DFT results

| Formula | Symmetry | System | Functional | Remark | Result | lab value |
|---|---|---|---|---|---|---|
| AlAgGeSe₄ | I-4, No. 82 | - | hybrid DFT (HSE06) | - | calculated band gap 2.40 eV | AlAgGeSe4 (phase not stated): optical gap 2.02 eV (298 K) |
| Al₄NP₃ | P3m1, No. 156 | - | DFT (r2SCAN) | - | density 2.503 g/cm³; mean distance to the nearest neighbour 2.182 Å; lattice constant a 3.688 Å; lattice constant c 12.10 Å; mean distance from the Al site to its first shell of neighbours 2.256 Å | - |
| Nb2Te | P4/nmm | - | r²SCAN+D3(BJ) | - | density of states within about 0.4 eV of the Fermi level 0.604 states/eV per atom; highest zone-centre vibration of the computed cell 244.7 cm⁻¹ | - |
| intermetallic AuZn | Pm-3m, No. 221 | on the lattice of AuCu | r²SCAN+rVV10 | - | density of states within about 0.2 eV of the Fermi level 0.212 states/eV per atom; mean Fermi velocity 16.07 10⁵ m/s | - |
| copper silicide Cu₄Si | I4/m, No. 87 | +1.5% uniaxial strain along [001] | hybrid DFT (HSE06) | - | calculated band gap 0.00 eV | - |
| Mg2HgZn2Te5 | R3m | - | optB88-vdW | - | hole mass (harmonic mean over directions) 0.184 m_e | - |
| cobalt tin antimonide CoSnSb | F-43m, No. 216 | - | DFT-PBEsol | - | formation energy -0.10 eV per atom | - |
| Ge5Sn3C6 | Cm | - | DFT (r2SCAN) | doubtful: two programs disagree under PBEsol | lattice constant a 28.75 Å; β of the conventional cell 95.44 ° | - |
| intermetallic TiMoIr₃Co₃ | P-4m2, No. 115 | - | BLYP | - | density of states within about 0.2 eV of the Fermi level 0.759 states/eV per atom | - |
| indium gallium aluminum nitride InGaAl₃N₅ | Imm2, No. 44 | - | DFT-PBEsol | - | static dielectric constant 10.0 | - |
| intermetallic Cu₃Zn₂Al | Cmmm, No. 65 | on the lattice of Au3Zn2Al | DFT-PBEsol | - | lowest optical phonon at the zone centre (negative if imaginary) -26.32 cm⁻¹ | - |
| Zr2InZn6 | P6/mmm | - | hybrid DFT (HSE06) | - | density of states within about 0.2 eV of the Fermi level 0.313 states/eV per atom | - |
| nickel platinum boride NiPtB₂ | I-4m2, No. 119 | at 4.5 GPa | vdW-DF-cx | - | density of states within about 0.2 eV of the Fermi level 0.145 states/eV per atom | - |
| mercury zinc sulfide Hg₄ZnS₅ | I-4m2, No. 119 | - | DFT (r2SCAN) | - | lattice constant a 4.088 Å; lattice constant c 29.45 Å; density 6.938 g/cm³; mean distance to the nearest neighbour 2.502 Å; shortest distance from Hg to its first shell of neighbours 2.558 Å; longest distance from Hg to its first shell of neighbours 2.561 Å | - |
| intermetallic ZrAu₄ | I4/m, No. 87 | - | r²SCAN+rVV10 | - | density of states within about 0.2 eV of the Fermi level 0.353 states/eV per atom | - |
| CsCuSe | Cmcm | - | DFT (r2SCAN) | - | volume 41.0 Å³ per atom | - |